First-principles data

[scalar-relativistic CCSD(T)] single gas-phase pair of neutral Cl and Cs atoms, lowest electronic state found, head-on collision, by centre-of-mass energy (remark: not checked against measurements): apsis of the collision at 1 eV = 2.050 angstrom, apsis of the collision at 3 eV = 1.960 angstrom, apsis of the collision at 10 eV = 1.757 angstrom, apsis of the collision at 30 eV = 1.479 angstrom, apsis of the collision at 100 eV = 1.162 angstrom, apsis of the collision at 300 eV = 0.863 angstrom
[scalar-relativistic PBE0] an isolated pair of neutral Se and Hf atoms, lowest electronic state found, head-on collision, by centre-of-mass energy (remark: not checked against measurements; lacks spin-orbit coupling, which matters here): apsis of the collision at 1 eV = 1.780 angstrom, apsis of the collision at 3 eV = 1.728 angstrom, apsis of the collision at 10 eV = 1.606 angstrom, apsis of the collision at 30 eV = 1.416 angstrom, apsis of the collision at 100 eV = 1.145 angstrom, apsis of the collision at 300 eV = 0.903 angstrom
[scalar-relativistic ωB97M-V] single gas-phase pair of neutral Tc and Hg atoms, lowest electronic state found, head-on collision, by centre-of-mass energy (remark: not checked against measurements): apsis of the collision at 1 eV = 2.329 angstrom, apsis of the collision at 3 eV = 2.105 angstrom, apsis of the collision at 10 eV = 1.821 angstrom, apsis of the collision at 30 eV = 1.540 angstrom, apsis of the collision at 100 eV = 1.231 angstrom, apsis of the collision at 300 eV = 0.981 angstrom
[scalar-relativistic Hartree-Fock] an isolated pair of neutral Al and Co atoms, lowest electronic state found, head-on collision, by centre-of-mass energy (remark: not checked against measurements): apsis of the collision at 3 eV = 1.864 angstrom, apsis of the collision at 10 eV = 1.477 angstrom, apsis of the collision at 30 eV = 1.160 angstrom, apsis of the collision at 100 eV = 0.886 angstrom, apsis of the collision at 300 eV = 0.663 angstrom, apsis of the collision at 1000 eV = 0.443 angstrom
[scalar-relativistic MP2] single gas-phase pair of neutral V and Lu atoms, lowest electronic state found, head-on collision, by centre-of-mass energy (remark: not checked against measurements): apsis of the collision at 100 eV = 1.029 angstrom, apsis of the collision at 300 eV = 0.826 angstrom, apsis of the collision at 1000 eV = 0.615 angstrom, apsis of the collision at 3000 eV = 0.4429 angstrom
[scalar-relativistic ωB97M-V] an isolated pair of neutral K and Kr atoms, lowest electronic state found, head-on collision, by centre-of-mass energy (remark: not checked against measurements): apsis of the collision at 1000 eV = 0.542 angstrom, apsis of the collision at 3000 eV = 0.3694 angstrom
[scalar-relativistic PBE0] an isolated pair of neutral Ge and Cd atoms, lowest electronic state found, head-on collision, by centre-of-mass energy (remark: not checked against measurements): apsis of the collision at 1000 eV = 0.636 angstrom, apsis of the collision at 3000 eV = 0.4585 angstrom
[scalar-relativistic LDA] single gas-phase pair of neutral Be and Ta atoms, lowest electronic state found, head-on collision, by centre-of-mass energy (remark: not checked against measurements): apsis of the collision at 300 eV = 0.575 angstrom, apsis of the collision at 1000 eV = 0.3841 angstrom, apsis of the collision at 3000 eV = 0.246 angstrom
[scalar-relativistic LDA] single gas-phase pair of neutral Rh and Ir atoms, lowest electronic state found, head-on collision, by centre-of-mass energy (remark: not checked against measurements): apsis of the collision at 300 eV = 0.957 angstrom, apsis of the collision at 1000 eV = 0.731 angstrom, apsis of the collision at 3000 eV = 0.538 angstrom
[scalar-relativistic PBE0] single gas-phase pair of neutral S and Hf atoms, lowest electronic state found, head-on collision, by centre-of-mass energy (remark: not checked against measurements): apsis of the collision at 1000 eV = 0.575 angstrom, apsis of the collision at 3000 eV = 0.4063 angstrom
[scalar-relativistic ωB97M-V] an isolated pair of neutral Al and P atoms, lowest electronic state found, head-on collision, by centre-of-mass energy (remark: not checked against measurements): apsis of the collision at 1000 eV = 0.3912 angstrom, apsis of the collision at 3000 eV = 0.2381 angstrom
[scalar-relativistic MP2] single gas-phase pair of neutral W and Hg atoms, lowest electronic state found, head-on collision, by centre-of-mass energy (remark: not checked against measurements; lacks spin-orbit coupling, which matters here; less sure, as one determinant describes the pair poorly): apsis of the collision at 10 eV = 1.830 angstrom
[scalar-relativistic PBE0] single gas-phase pair of neutral Tc and Ag atoms, lowest electronic state found, head-on collision, by centre-of-mass energy (remark: not checked against measurements): apsis of the collision at 1000 eV = 0.694 angstrom, apsis of the collision at 3000 eV = 0.4945 angstrom
[scalar-relativistic PBE0] single gas-phase pair of neutral Cr and In atoms, lowest electronic state found, head-on collision, by centre-of-mass energy (remark: not checked against measurements): apsis of the collision at 1000 eV = 0.608 angstrom, apsis of the collision at 3000 eV = 0.427 angstrom
[scalar-relativistic ωB97M-V] single gas-phase pair of neutral P and Hg atoms, lowest electronic state found, head-on collision, by centre-of-mass energy (remark: not checked against measurements): apsis of the collision at 1000 eV = 0.594 angstrom, apsis of the collision at 3000 eV = 0.4152 angstrom
[scalar-relativistic PBE0] an isolated pair of neutral Ar and As atoms, lowest electronic state found, head-on collision, by centre-of-mass energy (remark: not checked against measurements): apsis of the collision at 1000 eV = 0.523 angstrom, apsis of the collision at 3000 eV = 0.3491 angstrom